non-crystalline Zn-Si-W-O (cation ratio Zn:Si:W = 55:30:15) | r2SCAN with HSE06's shift (remark: a learned potential made the glass) | computed Tauc band gap: 4.33 eV | n at 633 nm: 1.823
non-crystalline germanium-selenium (37 at.% Ge and 63 at.% Se) | r2SCAN+rVV10 (remark: a learned potential made the glass) | density (d): 4.328 g/cm³ | Young's modulus: 19.2 GPa | average coordination number: 2.71 | mean nearest-neighbour bond distance: 2.393 Å | energy of formation ΔEf: -0.192 eV per atom
amorphous zirconium-iridium-copper-boron (40 at.% Zr, 18 at.% Ir, 10 at.% Cu and 32 at.% B) | r2SCAN (remark: a learned potential made the glass) | density (d): 8.990 g/cm³ | average coordination number: 11.0 | mean nearest-neighbour bond distance: 2.729 Å | energy of formation ΔEf: -0.490 eV per atom
non-crystalline Ta-Nb-Ge-O (cation ratio Ta:Nb:Ge = 56:30:14) | r2SCAN (remark: a learned potential made the glass) | zero-frequency dielectric constant: 19.2
non-crystalline Zn-Ge-Sn-O (cation ratio Zn:Ge:Sn = 61:30:9) | r2SCAN+rVV10 (remark: a learned potential made the glass) | density (d): 5.279 g/cm³ | Young's modulus: 85.7 GPa | average coordination number of the cations: 4.47 | mean nearest-neighbour bond distance: 1.940 Å | energy of formation ΔEf: -1.66 eV per atom
non-crystalline Si37.3O38.9N23.8 | r2SCAN+rVV10 (remark: a learned potential made the glass) | density (d): 2.678 g/cm³ | Young's modulus: 147 GPa | average coordination number of the cations: 3.99 | mean nearest-neighbour bond distance: 1.679 Å | energy of formation ΔEf: -2.11 eV per atom
amorphous Si55Al28Y17 oxynitride with 50% N | r2SCAN with HSE06's shift (remark: a learned potential made the glass) | computed Tauc band gap: 4.83 eV | n at 633 nm: 1.901
non-crystalline Ti-doped Ta2O5 (12 cation % Ti) | r2SCAN with HSE06's shift (remark: a learned potential made the glass) | computed Tauc band gap: 4.44 eV | n at 633 nm: 2.167
non-crystalline germanium-antimony-tellurium-selenium (16 at.% Ge, 5 at.% Sb, 29 at.% Te and 50 at.% Se) | r2SCAN with HSE06's shift (remark: a learned potential made the glass) | n at 1550 nm: 3.141
non-crystalline arsenic-antimony-tellurium-selenium (46 at.% As, 24 at.% Sb, 25 at.% Te and 5 at.% Se) | r2SCAN with HSE06's shift (remark: a learned potential made the glass) | n at 1550 nm: 4.823
amorphous Hf82Zr18 oxide | r2SCAN+rVV10 (remark: a learned potential made the glass) | density (d): 8.802 g/cm³ | Young's modulus: 152 GPa | average coordination number of the cations: 6.52 | mean nearest-neighbour bond distance: 2.111 Å | energy of formation ΔEf: -3.71 eV per atom
non-crystalline Si28.5La9O46.9N15.6 | r2SCAN+rVV10 (remark: a learned potential made the glass) | density (d): 3.728 g/cm³ | Young's modulus: 101 GPa | average coordination number of the cations: 4.74 | mean nearest-neighbour bond distance: 1.985 Å | energy of formation ΔEf: -2.66 eV per atom
non-crystalline Si-B-O (cation ratio Si:B = 74:26) | r2SCAN (remark: a learned potential made the glass) | zero-frequency dielectric constant: 3.73
non-crystalline germanium-tellurium-selenium (11 at.% Ge, 49 at.% Te and 40 at.% Se) | r2SCAN with HSE06's shift (remark: a learned potential made the glass; this method failed a lab check: Tauc gap, between like materials) | computed Tauc band gap: 0.885 eV
amorphous Ge24Sb8S50Te18 | r2SCAN with HSE06's shift (remark: a learned potential made the glass) | n at 1550 nm: 2.608
non-crystalline Ge-Pb-Hf-O (cation ratio Ge:Pb:Hf = 50:37:13) | r2SCAN+rVV10 (remark: a learned potential made the glass) | density (d): 6.412 g/cm³ | Young's modulus: 44.7 GPa | average coordination number of the cations: 4.82 | mean nearest-neighbour bond distance: 2.119 Å | energy of formation ΔEf: -1.93 eV per atom